Calculated properties

GGA-PBEsol run on (112̄0)-oriented rhombohedral Bi surface (R3̄m, #166), thickness t = 6.9 Å finished: valence band maximum below the vacuum level = 4.32 eV
r2SCAN+rVV10 run on rhombohedral GeCrTe₃ (R3̄, #148), freestanding sheet, 2-layer finished: valence band maximum below the vacuum level = 5.20 eV
PBEsol+D3(BJ) run on SnS₂, freestanding sheet finished: valence band maximum below the vacuum level = 6.75 eV
PBEsol+D3(BJ) run on 1T-SnSe₂, freestanding sheet, 1-layer slab finished: valence band maximum below the vacuum level = 6.04 eV